DFT results

We ran optB88-vdW on NiPt₃Al₈ (Pm3̄m) and found that its N(E) within ~0.4 eV of E_F is 0.413 states/eV per atom. When HgGa₄P₄Se (R3m) is calculated with optB86b-vdW, the directionally averaged hole effective mass (harmonic mean) is 0.231 m_e. We ran DFT-PBEsol on BaInAlTe₄ (P4/nbm) (remark: doubtful) and found that its ⟨ε_∞⟩ is 8.367, its mean κ_lat (T = 300 K) is 1.397 W/m-K, its phonon thermal conductivity perpendicular to the c-axis at 300 K is 1.220 W/m-K, its lattice contribution to the c-axis thermal conductivity at 300 K is 1.749 W/m-K, its mean κ_lat of the monoisotopic crystal at T = 300 K is 1.407 W/m-K and its long-wavelength index of refraction (isotropic average) is 2.893. When TaRhNi (P6₃/mmc) is calculated with HISS (remark: without LO-TO splitting), the highest Γ-point phonon frequency is 285 cm-1. When Sr₂Pd (I4/mcm) is calculated with PET-MAD-S 1.6 (machine-learned potential), the bulk modulus B is 29 GPa. When LaRu (P6₃/mmc) is calculated with MACE-MPA-0 (machine-learned potential), the bulk modulus B is 79 GPa. We ran HSE06+D3 on ordered BBr₀.₅I₂.₅ (Pm) (pressure: 8 GPa) (remark: without LO-TO splitting) and found that its highest Γ-point phonon frequency is 799 cm-1. When NbSiC (P4/nmm) is calculated with PET-MAD-S 1.6 (machine-learned potential), the Hill shear modulus is 62.17 GPa, the Hill-averaged Young's modulus is 168.8 GPa, the elastic stiffness constant C11 is 314.7 GPa, the elastic stiffness constant C12 is 170.0 GPa, the elastic stiffness constant C13 is 112.3 GPa and the elastic stiffness constant C33 is 361.7 GPa.